Simulation summary

Calculations on an O vacancy near the interface of SiO2 on Si(001) (model 3) (5.7 Å into the amorphous SiO2 from interface 1, total charge 0, reaction: Si-Si + NH3 → Si-NH2 + H-Si) with r2SCAN+rVV10 (remark: one path at one site in one model; an end point may not be fully relaxed; may include a change elsewhere in the stack; not checked against measurements) yield a relative energy of the final state (zero: separated neutral site and NH3 gas molecule) of -1.69 eV.